Simulation summary

Crystal, System, Theory, Remark, "Log10 of the net rate per site in s⁻¹, ignoring competing reactions (250 °C)", "Log10 of the net rate per site in s⁻¹, ignoring competing reactions (400 °C)", "Log10 of the net rate per site in s⁻¹, ignoring competing reactions (550 °C)"
amorphous SiO2 with 4.1 OH per nm², "reaction O-H* + MoCl5 → O-MoCl4* + HCl at a full inhibitor layer of 2,2,6,6-tetramethyl-3,5-heptanedione (enol) (bound by Hthd + OH* → C11H19O2* + H2O; 1.4 per nm²), 1.45 nm² cell, gas at 10 Pa", transition-state theory on r2SCAN+rVV10, not checked against measurements; one patch of a glass that a learned potential made; the reference layer relaxed to a lower form; the slab has a lower form; with estimated vibrations, -5.3, -4.5, -3.9